According to PET-OMAD-S (machine-learned potential), TiTaCN [P4/mmm] has a volume of 10.2 Å³/atom.

At the DFT (r2SCAN) level, delafossite CuRhO2 [R-3m] (+0.8% biaxial strain in the (0001) plane) shows an energy relative to the unstrained cell of 0.933 meV/atom and a mean in-plane stress, positive in tension of 1.825 GPa.